Simulation summary

At the r²SCAN+rVV10 level, TaNb4VN6 [Amm2] (remark: doubtful: it includes the strain energy of another functional's geometry) shows an energy relative to the composition-weighted average of TaNb5N6 and TaV5N6 in their P-62m forms of 23.51 meV/atom.